Simulation summary

Compound  Theory  Remark  Result
film of CaNb₂O₆(100) on TiO₂(112) [I4₁/amd], fit 2  r²SCAN+rVV10 with HSE06 band edges  -  valence band offset ΔEv (positive if lower in TiO₂) 2.63 eV; conduction band offset ΔEc (positive if lower in TiO₂) 4.32 eV
film of Tm₂O₂S(011̄1) on Y₂O₃(110)  r²SCAN+rVV10 with HSE06 band edges  4f levels left out  valence band offset ΔEv (positive if lower in Y₂O₃) 1.75 eV; conduction band offset ΔEc (positive if lower in Y₂O₃) 0.203 eV
film of Si₃Ge(110) [diamond structure (100)] on As₂Te₃(001)  r²SCAN+rVV10 with HSE06 band edges  -  valence band offset ΔEv (positive if lower in As₂Te₃) -0.227 eV; conduction band offset ΔEc (positive if lower in As₂Te₃) -0.0668 eV
film of BeSiN₂(010) on KI(110)  r²SCAN+rVV10 with HSE06 band edges  -  valence band offset ΔEv (positive if lower in KI) -0.704 eV; conduction band offset ΔEc (positive if lower in KI) 1.09 eV
film of SnS₂(0001) on CdZnTe₂(112) [zincblende (110)]  r²SCAN+rVV10 with HSE06 band edges  -  valence band offset ΔEv (positive if lower in CdZnTe₂) -1.82 eV; conduction band offset ΔEc (positive if lower in CdZnTe₂) -1.07 eV
film of PbCl₂(100) on Si(110), fit 4  r²SCAN+rVV10 with HSE06 band edges  -  valence band offset ΔEv (positive if lower in Si) -2.59 eV; conduction band offset ΔEc (positive if lower in Si) 0.551 eV
Im-3 IrAs3(110) on I-42d CuInSe2(110)  r²SCAN+rVV10 with HSE06 band edges  -  valence band offset ΔEv (positive if lower in CuInSe₂) 1.01 eV; conduction band offset ΔEc (positive if lower in CuInSe₂) 0.993 eV
film of LaInO₃(100) on SnO₂(100)  r²SCAN+rVV10 with HSE06 band edges  -  valence band offset ΔEv (positive if lower in SnO₂) 0.120 eV; conduction band offset ΔEc (positive if lower in SnO₂) 1.62 eV
I-42m Zr3GeO8(001) on Pmc21 ScAlN2(010) [wurtzite (10-10)]  r²SCAN+rVV10 with HSE06 band edges  -  valence band offset ΔEv (positive if lower in ScAlN₂) -2.24 eV; conduction band offset ΔEc (positive if lower in ScAlN₂) -0.733 eV
film of CsCl(110) on Sr₃GeO(100)  r²SCAN+rVV10 with HSE06 band edges  -  valence band offset ΔEv (positive if lower in Sr₃GeO) -5.56 eV; conduction band offset ΔEc (positive if lower in Sr₃GeO) 0.371 eV
film of PrOBr(001) on MgO(100)  r²SCAN+rVV10 with HSE06 band edges  4f levels left out  valence band offset ΔEv (positive if lower in MgO) -1.67 eV; conduction band offset ΔEc (positive if lower in MgO) -2.98 eV
film of K₂Te(111) on Al₅C₃N(0001)  r²SCAN+rVV10 with HSE06 band edges  -  valence band offset ΔEv (positive if lower in Al₅C₃N) -0.422 eV; conduction band offset ΔEc (positive if lower in Al₅C₃N) 0.0583 eV
F-43m GaN(110) on P212121 Ag2GeO3(011)  r²SCAN+rVV10 with HSE06 band edges  -  valence band offset ΔEv (positive if lower in Ag₂GeO₃) 0.280 eV; conduction band offset ΔEc (positive if lower in Ag₂GeO₃) 2.05 eV
film of AlInP₂(100) [zincblende (110)] on Bi₂O₂Se(103)  r²SCAN+rVV10 with HSE06 band edges  -  valence band offset ΔEv (positive if lower in Bi₂O₂Se) 0.208 eV; conduction band offset ΔEc (positive if lower in Bi₂O₂Se) 1.45 eV
Pnma SnSe(100) on R-3m CaGa2As2(10-14)  r²SCAN+rVV10 with HSE06 band edges  -  valence band offset ΔEv (positive if lower in CaGa₂As₂) -1.46 eV; conduction band offset ΔEc (positive if lower in CaGa₂As₂) -0.882 eV
film of Na₂O(110) on tetragonal BaTiO₃(110), fit 2  r²SCAN+rVV10 with HSE06 band edges  -  valence band offset ΔEv (positive if lower in BaTiO₃) -1.14 eV; conduction band offset ΔEc (positive if lower in BaTiO₃) -0.832 eV
Pa-3 RuTe2(110) on P-43m Cu3NbS4(110)  r²SCAN+rVV10 with HSE06 band edges  -  valence band offset ΔEv (positive if lower in Cu₃NbS₄) 0.230 eV; conduction band offset ΔEc (positive if lower in Cu₃NbS₄) -1.65 eV
film of Nd₂O₂Te(101) on CaSO₄(001), fit 3  r²SCAN+rVV10 with HSE06 band edges  4f levels left out  valence band offset ΔEv (positive if lower in CaSO₄) 4.65 eV; conduction band offset ΔEc (positive if lower in CaSO₄) -1.39 eV
film of Co₃O₄(111) on Si₂N₂O(100)  r²SCAN+rVV10 with HSE06 band edges  -  valence band offset ΔEv (positive if lower in Si₂N₂O) 1.99 eV; conduction band offset ΔEc (positive if lower in Si₂N₂O) -1.46 eV
film of LiZnP(110) on AlWO₄(201̄)  r²SCAN+rVV10 with HSE06 band edges  -  valence band offset ΔEv (positive if lower in AlWO₄) 1.63 eV; conduction band offset ΔEc (positive if lower in AlWO₄) 1.15 eV
film of YNiSb(110) on CuGaS₂(110)  r²SCAN+rVV10 with HSE06 band edges  -  valence band offset ΔEv (positive if lower in CuGaS₂) 0.914 eV; conduction band offset ΔEc (positive if lower in CuGaS₂) -0.869 eV
film of KCl(100) on BaAgP(101̄0)  r²SCAN+rVV10 with HSE06 band edges  -  valence band offset ΔEv (positive if lower in BaAgP) -5.56 eV; conduction band offset ΔEc (positive if lower in BaAgP) 0.297 eV
film of NaNO₃(0001) on WSe₂(0001)  r²SCAN+rVV10 with HSE06 band edges  -  valence band offset ΔEv (positive if lower in WSe₂) -2.45 eV; conduction band offset ΔEc (positive if lower in WSe₂) 1.26 eV
Fm-3m HgF2(100) on Fd-3m Si(100), fit 3  r²SCAN+rVV10 with HSE06 band edges  -  valence band offset ΔEv (positive if lower in Si) -2.42 eV; conduction band offset ΔEc (positive if lower in Si) -1.05 eV